First-principles data

At the r2SCAN+rVV10 level, Mn at the Ge position (MnGe) in cristobalite-like GeSe2 in #122 shows a local moment on the Mn atom (charge -1, in its PAW sphere) of 3.79 μB and a local moment on the Mn atom (charge -2, in its PAW sphere) of 4.28 μB.